[r2SCAN+rVV10] orthorhombic Na8Sb2Se [Immm]: electron density of states mass = 0.14 m_e, effective density of conduction states at 300 K = 1.4e+18 per cm³, distance to the next conduction band = 1.38 eV, hole mass = 0.73 m_e, hole density of states mass = 1.4 m_e, effective density of valence states at 300 K = 4.1e+19 per cm³
[r2SCAN] LaNiRhGaP [P4/nmm]: interband ε2 (0.5 eV) = 56, interband ε2 (0.75 eV) = 35, interband ε2 (1 eV) = 21, interband ε2 (1.25 eV) = 14, interband ε2 (1.5 eV) = 15, interband ε2 (2 eV) = 16
[r2SCAN] scheelite-type potassium periodate: distance to the next valence band = 0.00 eV
[r2SCAN] rhombohedral FePd3Sb8 [R-3]: states at the Fermi level = 0.28 per eV per atom
[r2SCAN] orthorhombic Ca2PtZn5 [Cmcm]: plasma frequency = 4.23 eV, rms Fermi velocity = 5.46 ×10⁵ m/s, resistivity times mean free path = 16.3 ×10⁻¹⁶ Ω m², lowest plasma frequency = 3.79 eV, highest plasma frequency = 4.61 eV, resistivity times mean free path along best axis = 13.6 ×10⁻¹⁶ Ω m²
[r2SCAN+rVV10] triclinic C19H15N3O2 [P-1]: electrons per atom (filled shells, C 2p) = 2.7, band centre from the valence band top (filled shells, C 2p) = -5.46 eV, electrons per atom (filled shells, H 1s) = 0.7, band centre from the valence band top (filled shells, H 1s) = -6.10 eV, electrons per atom (filled shells, O 2p) = 4.0, band centre from the valence band top (filled shells, O 2p) = -5.40 eV
[r2SCAN] tetragonal Cu2MgO4 [I41/a]: mean Bader basin volume (Cu) = 8.4 Å³, mean Bader basin volume (Mg) = 5.0 Å³, mean Bader basin volume (O) = 11.3 Å³
[r2SCAN] CeNi4Al [Cmmm]: electrons per atom (filled shells, Ce 5d) = 2.8, band centre from the Fermi level (filled shells, Ce 5d) = -2.90 eV, electrons per atom (filled shells, Ce 4f) = 1.0, band centre from the Fermi level (filled shells, Ce 4f) = -1.12 eV, electrons per atom (filled shells, Ni 3d) = 8.8, band centre from the Fermi level (filled shells, Ni 3d) = -2.09 eV
[r2SCAN] orthorhombic La5YAg6 [Cmmm]: states at the Fermi level = 0.77 per eV per atom
[r2SCAN] La6Ga2Bi [Immm]: mean Bader basin volume (La) = 31.1 Å³, mean Bader basin volume (Ga) = 30.2 Å³, mean Bader basin volume (Bi) = 46.5 Å³
[r2SCAN] orthorhombic calcium plumbate [Pbam]: distance to the next valence band = 0.23 eV
[r2SCAN] orthorhombic MgRuIn [Cmcm]: interband ε2 (0.5 eV) = 29, interband ε2 (0.75 eV) = 23, interband ε2 (1 eV) = 14, interband ε2 (1.25 eV) = 14, interband ε2 (1.5 eV) = 16, interband ε2 (2 eV) = 18